First-principles data

With PET-OMAD-S (machine-learned potential), we obtain for ordered Hg0.5Zn0.5S0.5Se0.5 (R3m, No. 160) a volume of 23.7 Å³/atom.